First-principles data

Within DFT (PBE), Cd substituting for Al in GaAlO3 [P-1] (1 in 6) is found to have a net spin moment of the cell of 1 μB and a largest spin moment on one atom of 0.132 μB.
Within DFT (PBE), a Sb-for-Mg substitution (site 1 of 3) in MgZnO₂ [P3m1, no. 156] (1/9 substitution) (remark: doubtful) is found to have a net spin moment of the cell of 0.415 μB and a largest spin moment on one atom of 0.337 μB.
The neutral Al self-interstitial in GaAl₃B₂N₆ [Cm, no. 8] (periodic cell with 36 atoms) was studied in DFT (PBE), where its net spin moment of the cell equals 1 μB and its largest spin moment on one atom equals 0.183 μB.
Within DFT (PBE), a neutral missing Pt atom in Rb₂PtS₂ [Immm, no. 71] (periodic cell with 35 atoms) (remark: doubtful) is found to have a net spin moment of the cell of 1.911 μB.
Ag substituting for Cd in H2CdO2 [P-3m1] (16.7% Ag) was studied in PBE+D3(BJ), where its net spin moment of the cell equals 0.999 μB and its largest spin moment on one atom equals 0.444 μB.
Within DFT (PBEsol), a neutral Y-on-Nb antisite in fergusonite YNbO₄ (periodic cell with 24 atoms) is found to have a net spin moment of the cell of 2 μB and a largest spin moment on one atom of 0.449 μB.
Within revPBE, a neutral missing Mg atom (site 2 of 2) in MgZn₂O₃ [P3m1, no. 156] (periodic cell with 36 atoms) (remark: doubtful: the moment doesn't fit the electron count, so bands are partly filled on this k-mesh) is found to have a net spin moment of the cell of 1.778 μB and a largest spin moment on one atom of 0.343 μB.
Within r2SCAN meta-GGA, a Ta-for-W substitution in tetragonal SrWO₄ (1/4 substitution) is found to have a net spin moment of the cell of 1 μB and a largest spin moment on one atom of 0.204 μB.